Calculated properties

[RPBE + defect scattering theory] Rh (space group Fm-3m), Cu_Rh center: dilute-limit defect resistivity per at.% = 2.55 μΩ cm per at.%
[rev-vdW-DF2] a parallel bilayer of BN in Ab Bc stacking, sites lettered from the bottom, anions in capitals (remark: not checked against measurements): potential step ΔV (upper minus lower vacuum) = 133.4 mV, interlayer shear mode frequency in the rigid-layer approximation = 34.8 1/cm, wavenumber of the rigid-layer breathing mode = 85.7 1/cm, difference in mean electrostatic potential at the atomic sites (upper layer minus lower) = 129.5 mV
[r2SCAN + T-matrix and Boltzmann transport] cubic BAs (space group F-43m), Si on B's site, charge +1, no free-carrier scattering, 1e20 defects/cm³ (remark: this method missed its lab check on dopants that give free carriers): κL reduction at 300 K = 79 %, extra thermal resistivity at T = 300 K = 2.6 m K/kW
[HSE06 ΔSCF on r2SCAN+rVV10 geometries] amorphous HfO2 bearing 6.7 OH groups per square nanometer, surface Hf atom (bonded to 5 O, and to O of the adsorbate; 2.4 Å below the adsorbate-free surface's top heavy atom) beside intact adsorbed CF3COOH, coverage 0.84 × 10¹⁴ cm⁻² (remark: its lab check passed, but had no case like this; one small patch, and a learned potential made the glass; its calibration, in a metal, may not carry over; at best metastable, as a reacted form is lower; a bond of the surface opens; less sure for a transition metal in a compound): BE(Hf 4f7/2) relative to E_vac of the surface prior to adsorption (single-line experimental calibration) = 20.81 eV